DFT results

rVV10 predicts that Mg3La3Pt2Pd (P-62m) has a calculated E$_g$ of 0.00 eV.